Simulation summary

At the a search for hops corrected in HSE06 (with a learned potential, which alone relaxed some or all structures) level, hafnium germanide (Hf2Ge) (#140) (ion: Hf, by: vacancy, directions: 1) shows a migration barrier for Hf by vacancies along the easiest path, by HSE06 of 1.99 eV.